Computed values

crystal; space group; case; method; remark; substitutional energy [eV]
Ag4Rb2S3; C2/m, monoclinic; arsenic substituting for sulfur (site 2 of 3), 1 in every 12 substituted; DFT (PBEsol); -; 1.54
NiAs-type MgTe; P6_3/mmc, hexagonal; rhodium substituting for magnesium, 1 in every 18 substituted; MACE-MPA-0 (machine-learned potential); -; 2.00
NbNi14Zn; P4/mmm; Ru substituting for Ni (site 4 of 5), 1 in 28; MS-B86bl; doubtful: it includes the strain energy of another functional's geometry; 0.65
Cu2Au3; I4/mmm, tetragonal; lithium substituting for copper, 1 in every 10 substituted; DFT (PBEsol); -; -1.03
WHfSi; Pnma, orthorhombic; aluminum substituting for silicon, 1 in every 8 substituted; r2SCAN meta-GGA; -; 1.02
orthorhombic AlAgO2; -; sulfur substituting for oxygen (3-fold site), 1 in every 16 substituted; r²SCAN+D3(BJ)-ATM; -; 2.65
TiSi2; P3_212, trigonal; manganese substituting for titanium, 1 in every 9 substituted; r2SCAN meta-GGA; -; 1.28
Ga3Al3PSb5; Pmm2; Sn substituting for Sb (site 4 of 5), 1 in 10; mBEEF; doubtful: it includes the strain energy of another functional's geometry; 1.09
TaVC2; P3, trigonal; niobium substituting for tantalum (site 3 of 3), 1 in every 9 substituted; optB88-vdW; doubtful: it includes the strain energy of another functional's geometry; 0.23
SbS2; -; Bi substituting for S (next to 1 Sb) in a sheet, 1 in 20; HSE06 hybrid DFT; doubtful: the cells may differ in a second way, such as a distortion that only some of them made, so their differences needn't come from the stated change; 1.49
Zn3Hg2CdS6; P3m1, trigonal; gallium substituting for zinc (site 1 of 3), 1 in every 12 substituted; HSE06 hybrid DFT; -; 1.24
Bi3TeS2; P-3m1, trigonal; carbon substituting for sulfur (6-fold site), 1 in every 12 substituted; SCAN+rVV10; doubtful; 4.97
Al4GaSc3N8; Cm, monoclinic; strontium substituting for scandium (site 1 of 3), 1 in every 6 substituted; MACE-MPA-0+D3(BJ) (machine-learned potential); -; 4.10
ordered Ta0.9375Nb0.0625; Cmmm, orthorhombic; molybdenum substituting for tantalum (site 2 of 7), 1 in every 45 substituted; vdW-DF2; doubtful: it includes the strain energy of another functional's geometry; -0.30
rock-salt SrO; -; tungsten substituting for strontium, 1 in every 16 substituted; DFT (PBEsol); -; 6.65
FeB4; Pnnm, orthorhombic; carbon substituting for boron (6-fold site), 1 in every 32 substituted; PET-OMat-S (machine-learned potential); -; 1.86
Cd7S5Se2; I-4m2; Br substituting for Se, 1 in 4; DFT (PBEsol); -; 0.62
PdAl; P213; Ru substituting for Pd, 1 in 16; r²SCAN+SOC; -; 0.92
ZnCd6S4Se3; R3m, rhombohedral; phosphorus substituting for sulfur (site 3 of 4), 1 in every 12 substituted; r2SCAN meta-GGA; -; 2.58
SnPSe3; Pc, monoclinic; germanium substituting for phosphorus (site 1 of 2), 1 in every 8 substituted; rev-vdW-DF2; doubtful: it includes the strain energy of another functional's geometry; 0.23
Ti2PBi; P6_3/mmc, hexagonal; carbon substituting for phosphorus, 1 in every 8 substituted; SevenNet-0 (machine-learned potential); -; 0.62
Y2PdGa; P4/mmm; Si substituting for Ga, 1 in 8; r2SCAN meta-GGA; -; 0.07
cubic Laves phase Cr2Ti; -; vanadium substituting for titanium, 1 in every 8 substituted; r²SCAN-L; doubtful: it includes the strain energy of another functional's geometry; 0.31
PdCaSi; P2_1/c, monoclinic; cobalt substituting for palladium, 1 in every 8 substituted; HSE06 hybrid DFT; -; 1.97